DFT results

compound & space group & theory & result & expt. \\
\hline
SrHgPb & P63mc & r2SCAN & density 8.99 g/cm³; energy above competing phases -39 meV/atom; cohesive energy 2.28 eV/atom; states at Fermi level 0.12 per eV per atom & - \\
BaCr(CO$_3$)$_2$ & I4/m, #87 & r2SCAN+U & formation energy -2.06 eV/atom & - \\
BaFeGaO$_4$ & P6$_3$, #173 & r2SCAN+U & density 4.78 g/cm³; energy above competing phases 47 meV/atom & - \\
alpha-GaGeTe & - & r2SCAN+rVV10 & density 5.39 g/cm³; energy above competing phases -1 meV/atom; cohesive energy 3.48 eV/atom & density = 5.46 g/cm³ (rhombohedral, calculated from lattice parameters, X-ray) \\
Hf2Ir2SnTe & I-42d & PBE & formation energy -0.80 eV/atom & - \\
Rb$_2$Te & P-62m, #189 & r2SCAN+rVV10 & density 3.66 g/cm³; energy above competing phases -150 meV/atom; cohesive energy 2.58 eV/atom & Rb2Te (phase not stated): density = 3.62 g/cm³ (pycnometric) \\
fergusonite LaNbO4 & C2/c & r2SCAN & density 5.85 g/cm³; energy above competing phases -97 meV/atom; cohesive energy 7.05 eV/atom & density = 5.906 g/cm³ (monoclinic, powder, X-ray density, XRD unit cell) \\
cubic KMnCl$_3$ & - & r2SCAN+U & largest atomic moment 4.45 μB; magnetisation 0.00 T; lead of parallel spins over the best other order -44 meV per magnetic atom & KMnCl3 (α, Pnma): ordered moment = 4.6 μB (for Mn) \\
Ca$_4$MgO$_5$ & R-3m, #166 & HSE06 & net magnetic moment 0.00 μB/atom & - \\
CaTb$_2$Mg$_2$ & I4/mmm, #139 & PBE & density 4.52 g/cm³; energy above competing phases 20 meV/atom; states at Fermi level 1.12 per eV per atom & - \\
CaTiNi2Sb2 & P-4m2 & PBE & net magnetic moment 0.00 μB/atom & - \\
Lu$_6$Os$_7$Ge$_5$ & P-62m, #189 & r2SCAN & net magnetic moment 0.03 μB/atom & - \\
Tc$_3$N$_2$ & P3m1, #156 & r2SCAN & volume 11.0 Å³/atom & - \\
Zn$_4$Fe$_4$N$_7$ & F-43m, #216 & r2SCAN & net magnetic moment 0.00 μB/atom & - \\
Li$_2$B$_2$O$_3$F$_2$ & P2$_1$, #4 & r2SCAN & formation energy -2.75 eV/atom & - \\
Gd$_2$Ti$_2$O$_7$ pyrochlore & - & r2SCAN & net magnetic moment 0.00 μB/atom & - \\